Compound & System & Theory & Remark & Smallest bond length d(C–H) [Å] & Maximum C–H bond length [Å] & d(C–N) [Å] & Perpendicular height above the outermost heavy atom of the adsorbate-free substrate [Å] \\
\hline
half-monolayer (2×1) phase of O in triply coordinated sites on Mo(110) & C atom (in C6H18HfN3; bonded to 3 H and N; one of 6 alike) of reacted Hf(NMe2)4 (split into C6H18HfN3 (on Mo and O) and C2H6N (on Mo)), adsorbate coverage of 0.89 per nm² & r2SCAN+rVV10 & other products may be lower & 1.09 & 1.10 & 1.47 & 2.1 \\